Computed values

Compound, Symmetry, Functional, Result
PtNiCu6, P4/mmm, EAM (force field), VRH shear modulus G 59.43 GPa; polycrystalline Young's modulus (Hill) 157.1 GPa; C11 189.6 GPa; C12 128.3 GPa; C13 125.0 GPa; C33 187.8 GPa
monoclinic CSi9, "Cm, no. 8", PET-OMAD-S (machine-learned potential), VRH shear modulus G 59.49 GPa; polycrystalline Young's modulus (Hill) 149.2 GPa; ν (Hill average) 0.254; empirically predicted hardness HV 8.983 GPa; longitudinal wave velocity of the polycrystalline aggregate 8.509 km/s; transverse wave speed cT in a polycrystalline solid 4.885 km/s